Simulation summary

At the r2SCAN+rVV10 level, the etch step (*O)(*Si)(*SiCl)SiCl + HCl(g) → (*O)(*SiCl)SiCl2 + *SiH (HCl breaking the Si-Si back bond; O inserted in one of its back bonds) on Cl-Si(100) surface (2×1, 1 Cl on each dimer atom) (cell area 1.18 nm²) shows a r(Si–Cl) (newly formed bond, product) of 2.03 Å and a r(Si–H) (newly formed bond, product) of 1.47 Å.

At the r2SCAN+rVV10 level, the etch step (*O)3Si(OH) + HCl(g) → (*O)3SiCl + H2O(g) (HCl replacing OH) on α-quartz SiO2(10-10) with 7.6 vicinal silanols per nm² (cell area 1.31 nm²) shows a r(Si–Cl) (newly formed bond, product) of 2.03 Å.

At the r2SCAN+rVV10 level, the etch step (*Ge)(*Si)SiCl2 + Cl(g) → (*Si)SiCl3 + *Ge• (Cl• breaking the Si-Ge back bond, from the Si side; once the site has reacted with 1 Cl2) on (100)-(2×1) Si0.5Ge0.5 with one Cl on each dimer atom (1.22 nm² supercell) (remark: includes the strain of a crowded layer; its electronic state is in doubt; one random arrangement of the alloy) shows a length of the Si–Cl bond formed in the reaction, in the product geometry of 2.05 Å.